RPBE-D3//r2SCAN+rVV10 run on HBr/anatase-TiO2(001), clean surface, coverage 0.78 per nm², reacted: split into Br (on Ti) and H (on O), 1 Br-H bond opened (remark: not checked against measurements; the real surface's reconstruction is left out; the surface is metastable, as it has a lower form; other products may be lower) finished: reactive adsorption energy from the gas (negative if exothermic) = -1.96 eV
ωB97M-V//r2SCAN+rVV10 run on SiMe3(NMe2) adsorbed on GaAs(110), with one OH on each top Ga and one H on each top As, coverage 0.74 per nm², reacted: SiC5H16N (with H from the surface, unbound) (remark: not checked against measurements; the surface is metastable, as it has a lower form; other products may be lower) finished: reactive adsorption energy from the gas (negative if exothermic) = -1.50 eV
rev-vdW-DF2//r2SCAN+rVV10 run on SF6 adsorbed on bare Si0.5Ge0.5(100), with buckled dimers (p(2×2)), coverage 0.82 per nm², reacted: split into SF3 (on Ge), F (on Ge) and 2 × F (on Si), 3 S-F bonds opened (remark: the same calculation in r2SCAN+rVV10 missed its lab check; one random arrangement of the alloy; other products may be lower) finished: reactive adsorption energy from the gas (negative if exothermic) = -7.21 eV
RPBE-D3//r2SCAN+rVV10 run on SiH2I2 adsorbed on hydroxylated wurtzite ZnO(0001), with 5.6 bridging OH per nm², coverage 0.92 per nm², reacted: split into SiH2 (on O) and 2 × I (on Zn), 2 I-Si bonds opened (remark: not checked against measurements; the slab has an unscreened polarization field; other products may be lower) finished: reactive adsorption energy from the gas (negative if exothermic) = -5.17 eV
vdW-DF2 run on SiMe3(NMe2) adsorbed on bare IrO2(110), coverage 0.83 per nm², reacted: split into SiC4H12N (on Ir and O) and CH3 (on Ir), 1 Si-C bond opened (remark: the same calculation in r2SCAN+rVV10 missed its lab check; the thin slab distorts; other products may be lower) finished: reactive adsorption energy from the gas (negative if exothermic) = -4.59 eV
rev-vdW-DF2 run on SiHCl3 on an otherwise clean Ta(110) surface, coverage 0.81 per nm², reacted: split into SiCl (on Ta), H (on Ta) and 2 × Cl (on Ta), 1 Si-H and 2 Si-Cl bonds opened (remark: the same calculation in r2SCAN+rVV10 missed its lab check; other products may be lower) finished: reactive adsorption energy from the gas (negative if exothermic) = -5.85 eV
HSE06-D3//r2SCAN+rVV10 run on hexafluoroacetylacetone (enol) adsorbed on aminated monoclinic HfO2(001), with 3.8 bridging NH2 and 3.8 bridging OH per nm², coverage 0.95 per nm², reacted: split into C5HO2F6 (on Hf) and H (on O), 1 O-H bond opened (remark: not checked against measurements; the surface is metastable, as it has a lower form; other products may be lower) finished: reactive adsorption energy from the gas (negative if exothermic) = -1.48 eV
r2SCAN+rVV10 run on EtSH adsorbed on hydroxylated α-Al2O3(1-102), with 4.1 terminal OH and 4.1 bridging OH per nm², coverage 0.82 per nm², reacted: split into C2H5S (on Al) and H (on O), 1 S-H bond opened (remark: not checked against measurements; other products may be lower) finished: reactive adsorption energy from the gas (negative if exothermic) = -1.25 eV
r2SCAN+rVV10 run on XeF2 adsorbed on Si(100)-(2×1) with one NH2 and one H per dimer, all NH2 on the same side of the row, coverage 0.85 per nm², reacted: split into Xe (unbound) and 2 × F (on Si), 2 Xe-F bonds opened (remark: not checked against measurements; other products may be lower) finished: reactive adsorption energy from the gas (negative if exothermic) = -6.95 eV
rev-vdW-DF2//r2SCAN+rVV10 run on AlEt3 adsorbed on Ge(100)-(2×1), with one OH and one H on each dimer, and every OH on the same side of the row, coverage 0.78 per nm², reacted: split into AlC4H11O (with OH from the surface, on O) and C2H5 (on Ge), 1 Al-C bond opened (remark: not checked against measurements; counts from the monomer, though the vapour can be largely dimers; other products may be lower) finished: reactive adsorption energy from the gas (negative if exothermic) = -2.64 eV
HSE06-D3//r2SCAN+rVV10 run on SiMe3(NHSiMe3) adsorbed on bare GaN(10-10), coverage 0.55 per nm², reacted: split into Si2C5H16N (on Ga and N) and CH3 (on Ga), 1 Si-C bond opened (remark: not checked against measurements; other products may be lower) finished: reactive adsorption energy from the gas (negative if exothermic) = -3.85 eV
r2SCAN+rVV10 run on Si2H6 on the hydroxylated (111) surface of cubic bixbyite In2O3, 3.4 bridging OH nm⁻², coverage 0.56 per nm², reacted: split into 2 × SiH3 (on O), 1 Si-Si bond opened (remark: not checked against measurements; electrons probably enter the slab's conduction band, so it's sensitive to the cell and method; other products may be lower) finished: reactive adsorption energy from the gas (negative if exothermic) = -2.31 eV
r2SCAN+rVV10 run on MeCpPtMe3 adsorbed on clean Ti(0001), coverage 0.84 per nm², reacted: split into PtC8H11 (on Ti), 2 × H (on Ti) and CH3 (on Ti), 5 Pt-C and 2 C-H bonds opened (remark: this method missed its lab check; the slab's magnetism is unchecked; the slab's magnetism is probably much exaggerated; other products may be lower) finished: reactive adsorption energy from the gas (negative if exothermic) = -9.01 eV
RPBE-D3//r2SCAN+rVV10 run on NF3/β-Si3N4(0001) (clean surface), coverage 0.67 per nm², reacted: split into N (on N) and 3 × F (on Si), 3 F-N bonds opened (remark: not checked against measurements; the surface is metastable, as it has a lower form; other products may be lower) finished: reactive adsorption energy from the gas (negative if exothermic) = -11.96 eV
r2SCAN+rVV10 run on H2O2 on an otherwise clean Pt(111) surface, coverage 0.94 per nm², reacted: split into 2 × OH (on Pt), 1 O-O bond opened (remark: this method missed its lab check; other products may be lower) finished: reactive adsorption energy from the gas (negative if exothermic) = -2.76 eV